## C10H16Cl4Se (space group C2/c)
r2SCAN+rVV10 shifted to the HSE06 gap results
long-wavelength refractive index: 1.79
high-frequency dielectric constant: 3.20
refractive index at 589 nm: 1.83
long-wavelength birefringence: 0.222
double refraction for 589 nm light: 0.264
Abbe's number: 30

## C₆H₁₂O₆ (space group P1̄, no. 2)
r2SCAN+rVV10 shifted to the HSE06 gap results
long-wavelength refractive index: 1.58
high-frequency dielectric constant: 2.50
refractive index at 589 nm: 1.59
long-wavelength birefringence: 0.029
double refraction for 589 nm light: 0.029
Abbe's number: 80

## MgMn₃F₈ (space group Pm3̄m, no. 221)
r2SCAN+U shifted to the HSE06 gap results
long-wavelength refractive index: 1.52
high-frequency dielectric constant: 2.30
refractive index at 589 nm: 1.53
Abbe's number: 81
optical absorption edge at 1 μm⁻¹ (direct transitions only): 6.74 eV
calculated absorption onset relative to the band gap: 1.26 eV

## K₂Ca₄Si₈O₂₁ (space group P1̄, no. 2)
r2SCAN shifted to the HSE06 gap results
long-wavelength refractive index: 1.58
high-frequency dielectric constant: 2.49
refractive index at 589 nm: 1.59
long-wavelength birefringence: 0.010
double refraction for 589 nm light: 0.011
Abbe's number: 72

## C₂S₇Cl₆ (space group P1̄, no. 2)
r2SCAN+rVV10 shifted to the HSE06 gap results
long-wavelength refractive index: 1.96
high-frequency dielectric constant: 3.85
refractive index at 589 nm: 2.03
long-wavelength birefringence: 0.266
double refraction for 589 nm light: 0.319
Abbe's number: 21

## AgVOF₄ (space group P2₁/c, no. 14)
r2SCAN shifted to the HSE06 gap results
long-wavelength refractive index: 1.90
high-frequency dielectric constant: 3.61
refractive index at 589 nm: 1.98
long-wavelength birefringence: 0.108
double refraction for 589 nm light: 0.122
Abbe's number: 14

## Hg₂BrF (space group Cm, no. 8)
r2SCAN+rVV10 shifted to the HSE06 gap results
long-wavelength refractive index: 2.22
high-frequency dielectric constant: 4.95
refractive index at 589 nm: 2.38
long-wavelength birefringence: 0.496
double refraction for 589 nm light: 0.655
Abbe's number: 9.3

## C₇H₁₅NO₃ (space group P2₁, no. 4)
r2SCAN+rVV10 shifted to the HSE06 gap results
long-wavelength refractive index: 1.58
high-frequency dielectric constant: 2.50
refractive index at 589 nm: 1.59
long-wavelength birefringence: 0.045
double refraction for 589 nm light: 0.048
Abbe's number: 70

## CoTeO₄ (space group P2/m, no. 10)
r2SCAN+U+rVV10 shifted to the HSE06 gap results
long-wavelength refractive index: 2.00
high-frequency dielectric constant: 4.01
refractive index at 589 nm: 2.06
long-wavelength birefringence: 0.249
double refraction for 589 nm light: 0.276
optical absorption edge at 1 μm⁻¹ (direct transitions only): 3.07 eV

## C₂H₈NNaO₆P₂ (space group P1̄, no. 2)
r2SCAN+rVV10 shifted to the HSE06 gap results
long-wavelength refractive index: 1.58
high-frequency dielectric constant: 2.51
refractive index at 589 nm: 1.60
long-wavelength birefringence: 0.041
double refraction for 589 nm light: 0.041
Abbe's number: 72

## KPbMnCl₅ (space group C2/c, no. 15)
r2SCAN+U+rVV10 shifted to the HSE06 gap results
long-wavelength refractive index: 1.77
high-frequency dielectric constant: 3.13
refractive index at 589 nm: 1.81
long-wavelength birefringence: 0.024
double refraction for 589 nm light: 0.025
Abbe's number: 26

## KCdP (space group P4/nmm, no. 129)
r2SCAN+rVV10 shifted to the HSE06 gap results
long-wavelength refractive index: 2.80
high-frequency dielectric constant: 7.82
refractive index at 589 nm: 3.20
long-wavelength birefringence: 0.167
double refraction for 589 nm light: 0.086
optical absorption edge at 1 μm⁻¹ (direct transitions only): 1.40 eV

## Na₈As₂Po (space group Immm, no. 71)
r2SCAN shifted to the HSE06 gap with spin–orbit coupling results
long-wavelength refractive index: 2.71
high-frequency dielectric constant: 7.33
refractive index at 589 nm: 3.06
long-wavelength birefringence: 0.102
double refraction for 589 nm light: 0.128
optical absorption edge at 1 μm⁻¹ (direct transitions only): 0.85 eV

## K₂Tl₄O₇ (space group P3̄1m, no. 162)
r2SCAN shifted to the HSE06 gap results
long-wavelength refractive index: 2.29
high-frequency dielectric constant: 5.23
refractive index at 589 nm: 2.45
long-wavelength birefringence: 0.113
double refraction for 589 nm light: 0.239
optical absorption edge at 1 μm⁻¹ (direct transitions only): 1.38 eV

## cubic RbClO₄
r2SCAN shifted to the HSE06 gap results
long-wavelength refractive index: 1.51
high-frequency dielectric constant: 2.27
refractive index at 589 nm: 1.52
Abbe's number: 77
optical absorption edge at 1 μm⁻¹ (direct transitions only): 8.93 eV
calculated absorption onset relative to the band gap: 1.70 eV
lab value: RbClO4 (Pnma): refractive index 1.4701 (at 589 nm)

## YFe₂CmO₆ (space group Pmc2₁, no. 26)
r2SCAN+U shifted to the HSE06 gap results
long-wavelength refractive index: 2.23
high-frequency dielectric constant: 4.98
refractive index at 589 nm: 2.32
long-wavelength birefringence: 0.039
double refraction for 589 nm light: 0.046
Abbe's number: 19

## Cs3CeNd2S6 (space group C2/m)
r2SCAN+rVV10 shifted to the HSE06 gap results
long-wavelength refractive index: 2.02
high-frequency dielectric constant: 4.07
refractive index at 589 nm: 2.07
long-wavelength birefringence: 0.063
double refraction for 589 nm light: 0.074
Abbe's number: 25

## FrCuO₂ (space group Cmcm, no. 63)
r2SCAN shifted to the HSE06 gap results
long-wavelength refractive index: 1.89
high-frequency dielectric constant: 3.57
refractive index at 589 nm: 1.97
long-wavelength birefringence: 0.461
double refraction for 589 nm light: 0.566
Abbe's number: 14

## Ba₂NiF₆ (space group P3̄m1, no. 164)
r2SCAN+U shifted to the HSE06 gap results
long-wavelength refractive index: 1.60
high-frequency dielectric constant: 2.55
refractive index at 589 nm: 1.61
long-wavelength birefringence: 0.004
double refraction for 589 nm light: 0.005
Abbe's number: 84

## Ag₂HgSeBr₂ (space group Cmc2₁, no. 36)
r2SCAN+rVV10 shifted to the HSE06 gap results
long-wavelength refractive index: 2.34
high-frequency dielectric constant: 5.47
refractive index at 589 nm: 2.50
long-wavelength birefringence: 0.061
double refraction for 589 nm light: 0.070
optical absorption edge at 1 μm⁻¹ (direct transitions only): 2.49 eV

## RbKSiTe₂S (space group C2/m, no. 12)
r2SCAN+rVV10 shifted to the HSE06 gap results
long-wavelength refractive index: 2.10
high-frequency dielectric constant: 4.43
refractive index at 589 nm: 2.22
long-wavelength birefringence: 0.260
double refraction for 589 nm light: 0.347
optical absorption edge at 1 μm⁻¹ (direct transitions only): 3.05 eV

## C₁₀H₂₂O₄ (space group P2₁/c, no. 14)
r2SCAN+rVV10 shifted to the HSE06 gap results
long-wavelength refractive index: 1.57
high-frequency dielectric constant: 2.46
refractive index at 589 nm: 1.58
long-wavelength birefringence: 0.034
double refraction for 589 nm light: 0.035
Abbe's number: 77

## LaYCu₂O₂Te₂ (space group P4mm, no. 99)
r2SCAN shifted to the HSE06 gap results
long-wavelength refractive index: 2.74
high-frequency dielectric constant: 7.53
refractive index at 589 nm: 3.00
long-wavelength birefringence: 0.048
double refraction for 589 nm light: 0.097
optical absorption edge at 1 μm⁻¹ (direct transitions only): 2.44 eV

## AgCdInS₃ (space group Cm, no. 8)
r2SCAN+rVV10 shifted to the HSE06 gap results
long-wavelength refractive index: 2.44
high-frequency dielectric constant: 5.96
refractive index at 589 nm: 2.59
long-wavelength birefringence: 0.029
double refraction for 589 nm light: 0.245
optical absorption edge at 1 μm⁻¹ (direct transitions only): 1.35 eV